Computed values

Formula & Space group & Case & Method & Remark & Result & measured \\
\hline
BaCaSn & Pnma, #62 & - & PET-MAD-S 1.6 (machine-learned potential) & - & formation energy -0.84 eV/atom & - \\
Sc$_{2}$ZrN$_{3}$ & - & (001) thin film, thickness ≈ 10 Å, indexed as {110} in the underlying cubic cell, Y substituted for the outermost Sc & r2SCAN & - & density of states within about 0.2 eV of the Fermi level 0.400 states/eV per atom & - \\
Zr13V2Ni12Al3 & Pm & far pair & HISS & doubtful: it includes the strain energy of another functional's geometry & interaction energy of the pair (negative for attraction) 0.723 eV & - \\
Y$_{4}$Se$_{3}$S & Pm$\bar{3}$m, #221 & neutral S vacancy, cell size N$_{atoms}$ = 32 & vdW-DF-cx & - & density of states within about 0.4 eV of the Fermi level 0.498 states/eV per atom & - \\
Rb$_{4}$IrO$_{4}$ & C2/m, #12 & (0 1 0) surface, t$_{film}$ = 9.7 Å & r2SCAN & doubtful: two programs disagree under PBEsol & largest spin moment on one atom 1.358 μB & - \\
Ta$_{2}$CdBr$_{6}$ & C2/m, #12 & - & rev-vdW-DF2 & - & density of states within about 0.4 eV of the Fermi level 0.337 states/eV per atom & - \\
Ta$_{6}$Nb$_{5}$ & C2/m, #12 & - & HSE06 & - & density of states within about 0.4 eV of the Fermi level 1.108 states/eV per atom & - \\
Ca2RhAl3 & P63/mmc & neutral Ca vacancy, 36-atom cell & r2SCAN & - & density of states within about 0.4 eV of the Fermi level 0.491 states/eV per atom & - \\
CaGa$_{2}$AsPO$_{7}$ & R3, #146 & - & PBEsol & - & formation energy -1.99 eV/atom & - \\
Mg3La4Y & P4/mmm & (110) surface, 8.2 Å film & r2SCAN & - & surface energy 0.82 J/m2 & - \\
Y2VPO8 & I-4m2 & N substituting for P, 1 in 4 & TM & doubtful: it includes the strain energy of another functional's geometry & substitution energy 9.97 eV & - \\
Sn2Te2Se & R-3m & sheet, 2 layers & optB86b-vdW & - & work function 4.92 eV & - \\
AgCd$_{2}$GaS$_{4}$ & I$\bar{4}$2m, #121 & (1 0 0) surface, t$_{film}$ = 14.4 Å & HSE12 & - & calculated band gap 2.42 eV & bulk AgCd2GaS4 (orthorhombic, Pmn21): optical gap 2.15 eV (300 K) \\
cesium nickel fluoride & R3m, #160 & Mn at the Ni position (site 1 of 2), site fraction 1/6 & r2SCAN & - & substitution energy -1.66 eV & - \\
BaIn$_{2}$Ga & Amm2, #38 & (0 1 0) surface, t$_{film}$ = 12.6 Å & HSEsol & doubtful: it includes the strain energy of another functional's geometry & surface energy 0.55 J/m2 & - \\
Ti$_{3}$Ir$_{2}$Zn$_{3}$ & P$\bar{6}$2m, #189 & (10$\bar{1}$0) surface, t$_{film}$ = 18.1 Å & r2SCAN & - & mean distance to the nearest neighbour 2.586 Å; distance between the film's outermost nuclei 16.40 Å; shortest distance between two atoms 2.452 Å & - \\